Computed values

According to PBEsol, W₄₈B₁₂N₄₀ (amorphous) (melted and then quenched) (remark: some light atoms bonded to each other; not fully relaxed; a learned potential made the glass) has a minimum B–B interatomic distance of 1.67 angstrom, a closest B···N contact of 1.41 angstrom, a closest B···W contact of 2.10 angstrom, a minimum N–N interatomic distance of 2.35 angstrom, a closest N···W contact of 1.77 angstrom and a minimum W–W interatomic distance of 2.52 angstrom.